Task: estimate the HSE06 result for interstitial O near the interface of SiO2 on the polar faces of Al0.25Ga0.75N (0.3 Å into the amorphous SiO2 from interface 2, the N face, (000-1), of Al0.25Ga0.75N against SiO2, bonded to 1 Ga + 1 O + 1 Si at charge +2, bonded to 1 Ga + 1 Si at charge -2) (remark: one site in one model; a metastable level; the defect moves or rebonds away from this site; its depth differs with its charge; this method missed its lab check; includes rebonding).
Answer: configuration-coordinate difference ΔQ between the 0 and -1 charge states 17.2 amu^½ Å

Q: What does rev-vdW-DF2 give for the band of the C-C stretch of CH3 bonded to C (mixed with the rock of CH3 bonded to C; the higher in wavenumber of 2 such; 2 modes per cell) at the reacting site after the step O-H* + SiMe3(NEt2) → O-SiMe2(NEt2)* + CH4 on amorphous SiO2 slab bearing 4.1 OH per square nanometer of surface (A_cell = 1.5 nm²) (remark: such values missed their lab check in r2SCAN+rVV10; one small patch, and a learned potential made the glass; the product may have lower forms)?
A: The harmonic vibrational frequency (intensity-weighted average) is 1013 cm-1.

Task: estimate the PBEsol on HSE06 geometries result for Ir_Ga in ZB GaAs (charge +1, spin 1/2, about C3v symmetry, nucleus: Ga with 4 As at 2.45 to 2.46 Å, 7.97 Å from the atom with the most spin, mean of 3 alike) (remark: sensitive to the k-mesh; rough, as it's sensitive to the k-mesh; the isotropic part lacks core polarization).
Answer: isotropic hf interaction constant a of ⁶⁹Ga 31.7 MHz and axial hyperfine coupling constant b of ⁶⁹Ga (with A∥ = a + 2b) 1.34 MHz

Q: What does ωB97M-V/SMD//B3LYP-D4 give for the aqueous reaction SiF3-NHSiH3 + HF2⁻ (Si–N scission, SiN_x cluster model) (6 additional explicit water molecules, 1 M etchant, associative mechanism) (remark: this method missed its lab check)?
A: The Gibbs free energy of TS4 (Si–F bond formation) relative to the separated reactants at 25 °C is 9.4 kJ mol⁻¹, the G_rel of the 4th intermediate (adduct, 25 °C, separated reactants as reference) is -51.4 kJ mol⁻¹, the Gibbs energy of the fifth transition state relative to the separated reactants, Si-N breaks and H transfer, 25 °C is -25.0 kJ mol⁻¹ and the ΔG_PC relative to isolated reactants (T = 25 °C) is -48.1 kJ mol⁻¹.

Q: What does r2SCAN give for an In atom (with a share of the trapped electrons; neighbours O at 2.12, 2.15 and 2.20 Å; nearest metal Zn at 2.60 Å; 1.27 Å from the defect) at an O vacancy (charge 0; the missing O was bonded to 1 In and 2 Zn; nearest metals In at 1.3 Å, Zn at 1.7 Å, Zn at 2.7 Å, Zn at 2.8 Å and Zn at 3.2 Å) in amorphous In-Ga-Zn oxide (In:Ga:Zn = 5:1:6) (remark: not checked against measurements; a learned potential made the glass; includes a lasting rearrangement of the glass; with the core hole its sign may differ)?
A: The initial-state In 1s binding energy relative to the average for indium in the defect-free film is 0.38 eV and the initial-state In 1s core-level shift (CLS) from the same atom's binding energy in the pristine structure is 0.48 eV.

Q: What does r²SCAN+rVV10 give for the reaction O-H* + Zr(NMe2)4 → O-Zr(NMe2)3* + HNMe2 (first ligand exchange) on hydroxylated bixbyite In2O3(111) with 3.4 bridging OH/nm² (lateral cell area of 1.78 nm²)?
A: The R(H-N) in the transition-state geometry, new bond is 1.41 Å, the R(Zr-O) in the transition-state geometry, new bond is 2.19 Å, the R(O-H) in the transition-state geometry, bond broken is 1.11 Å, the R(Zr-N) in the transition-state geometry, bond broken is 2.23 Å and the lower bound on the imaginary vibrational wavenumber of the transition state is 112 cm-1.

Task: estimate the LAK on r²SCAN geometries result for a Zn atom (bonded to 4 O; 3.65 Å from the defect) at an O vacancy holding one H (charge +1; as H on metal; the missing O was bonded to 1 In and 2 Zn; nearest metals Zn at 1.8 Å, In at 2.1 Å, Zn at 2.4 Å, Zn at 3.4 Å and Zn at 3.5 Å) in amorphous In-Zn oxide (In:Zn = 1:1) (remark: such values missed their lab check; a learned potential made the glass; the structure isn't a minimum in HSE06).
Answer: zinc-67 quadrupolar coupling C_Q -26.0 MHz

Q: What does optB88-vdW on rev-vdW-DF2 geometries give for an ordered monolayer of the carboxylic acid C5H10O2 (R-COOH → RCOO* + ½ H2, R = butyl) on bare (111)-oriented iridium surface (4.49 molecules/nm², 2 per cell) (remark: this kind of calculation missed its lab check; such changes were mostly too negative; noisy by about 0.05 eV)?
A: The change in work function after coating (Δφ) is -2.06 eV.